DFT results

## Ba4NiSbO8 (space group Cmmm)
r2SCAN+U and HSE06 results
low-frequency dielectric constant: 14.8